With r²SCAN, we obtain for β-Ga2O3 (C2/m) with Mn on 4.17% of the Ga sites (1.6×10²¹ cm⁻³) (periodic array of neutral dopants, site beside 6 O, at the undoped r2SCAN lattice, site symmetry m, no spin-orbit coupling) (remark: not checked against measurements; another form is close in energy, and other methods may prefer it) a calculated average energy of the third-lowest majority-spin impurity band within the band gap, referenced to the valence band maximum of 2.69 eV, a calculated bottom of the third-lowest majority-spin impurity band in the gap (above the valence band edge) of 2.61 eV, a calculated top of the third-lowest majority-spin impurity band in the gap (above the valence band edge) of 2.75 eV, a filling of the third impurity band from the bottom of the gap, majority spin of 0.0 %, a share on Mn of the third-lowest majority-spin impurity band in the gap of 65 % and a share on Mn's neighbors of the third-lowest majority-spin impurity band in the gap of 26 %.